Simulation summary

Cs2CuAuS3 (cesium copper gold sulfide) (Pmma) by r2SCAN => volume per atom 37.5 Å3/atom